{"formula": "Sr2Ge", "sg": "Pnma", "xc": "vdW-DF-cx", "density [g/cc]": 4.23, "decomposition energy (negative if stable) [meV per atom]": -49}
{"formula": "rock-salt sodium hydride", "measured": "density 1.363 g/cm³ (X-ray density), cohesive energy 91.7 kcal/mol (atomization energy per formula unit)", "xc": "r2SCAN", "density [g/cc]": 1.45, "cohesive energy [eV per atom]": 1.99}
{"formula": "B32 InLi", "measured": "density 5.158 g/cm³ (single crystal, 293 K)", "xc": "r2SCAN", "density [g/cc]": 5.08, "decomposition energy (negative if stable) [meV per atom]": 12, "cohesive energy [eV per atom]": 2.35, "DOS at EF [per eV per atom]": 0.16}
{"formula": "V2Ta2C3", "sg": "R-3m, #166", "xc": "r2SCAN", "density [g/cc]": 10.65, "decomposition energy (negative if stable) [meV per atom]": 61, "cohesive energy [eV per atom]": 7.49, "DOS at EF [per eV per atom]": 0.37}
{"formula": "HgAg2SiTe3S", "sg": "Cm, #8", "xc": "r²SCAN+rVV10", "density [g/cc]": 6.26, "decomposition energy (negative if stable) [meV per atom]": 66, "cohesive energy [eV per atom]": 2.98}
{"formula": "Ca2Nb2O7", "sg": "Fd-3m", "measured": "Ca2Nb2O7 (phase not stated): density 4.39 g/cm³", "xc": "r²SCAN+rVV10", "density [g/cc]": 4.45, "decomposition energy (negative if stable) [meV per atom]": 41, "cohesive energy [eV per atom]": 6.64}
{"formula": "NbMnLaSrO6", "sg": "Pc, #7", "xc": "r2SCAN", "density [g/cc]": 5.93, "decomposition energy (negative if stable) [meV per atom]": -18, "cohesive energy [eV per atom]": 6.35}
{"formula": "CoSrSi", "sg": "P4/nmm, #129", "xc": "r2SCAN", "density [g/cc]": 4.23, "decomposition energy (negative if stable) [meV per atom]": -15, "cohesive energy [eV per atom]": 4.14, "DOS at EF [per eV per atom]": 0.48}
{"formula": "ordered SrGe0.9375Si0.0625O3", "sg": "Fm-3m, #225", "xc": "r²SCANh", "density [g/cc]": 6.31, "decomposition energy (negative if stable) [meV per atom]": 94}
{"formula": "Ti2GeSi3", "sg": "C2221", "xc": "r2SCAN", "density [g/cc]": 4.84, "decomposition energy (negative if stable) [meV per atom]": 65, "cohesive energy [eV per atom]": 5.01, "DOS at EF [per eV per atom]": 0.36}
{"formula": "Nb3Si", "sg": "I-4, #82", "measured": "Nb3Si (Ni3P type): density 7.3 g/cm³", "xc": "r2SCAN", "density [g/cc]": 7.48, "decomposition energy (negative if stable) [meV per atom]": 47, "cohesive energy [eV per atom]": 6.44, "DOS at EF [per eV per atom]": 0.69}
{"formula": "Sc16Ge7SbSe32", "sg": "P-43m, #215", "xc": "HSEsol", "density [g/cc]": 4.57, "decomposition energy (negative if stable) [meV per atom]": 116}
{"formula": "Zr4PtCu", "sg": "I422", "xc": "r2SCAN", "density [g/cc]": 8.79, "decomposition energy (negative if stable) [meV per atom]": -2, "cohesive energy [eV per atom]": 5.87, "DOS at EF [per eV per atom]": 0.92}
{"formula": "CoW", "sg": "P6_3/mmc, #194", "xc": "r2SCAN", "density [g/cc]": 15.59, "decomposition energy (negative if stable) [meV per atom]": 137, "cohesive energy [eV per atom]": 6.21, "DOS at EF [per eV per atom]": 0.53}
{"formula": "Ga5Cu7", "sg": "P-1, #2", "xc": "r2SCAN", "density [g/cc]": 8.52, "decomposition energy (negative if stable) [meV per atom]": 62, "cohesive energy [eV per atom]": 3.51, "DOS at EF [per eV per atom]": 0.22}
{"formula": "cubic CuLaO3", "xc": "r²SCAN+U", "density [g/cc]": 7.32, "decomposition energy (negative if stable) [meV per atom]": 37}